Computed values

MACE-MPA-0 (machine-learned potential) run on Cr4InGeC2 (space group P-6m2), neutral In interstitial, 32-atom cell, from the pure elements finished: energy of formation = 5.63 eV
WC run on SiGeO4 (space group Cmmm, No. 65), neutral O monovacancy (next to 1 Ge and 2 Si), 24-atom supercell, referenced to the pure elements (remark: doubtful: it includes the strain energy of another functional's geometry) finished: energy of formation = 4.69 eV